compound & symmetry & functional & calculated bandgap energy [eV] \\
\hline
ReRuB & Cmmm & DFT (r2SCAN) & 0.0 \\
BaLa2GeSe2 & P-3m1 & hybrid DFT (HSE06) & 0.2 \\
GeSiO4 & Cmmm & G0W0 with spin-orbit coupling & 6.3 \\
spinel Cd2SiO4 & - & hybrid DFT (HSE06) & 2.9 \\
LiCuAsP3 & P-1 & hybrid DFT (HSE06) & 0.9 \\
Al3SiCN3 & Pmn21 & GW (G0W0 from r2SCAN) & 5.5 \\
Ba2AgO4 & I4/mmm & r2SCANh & 0.0 \\
KMgSb & P4/nmm & r2SCAN+rVV10 & 1.7 \\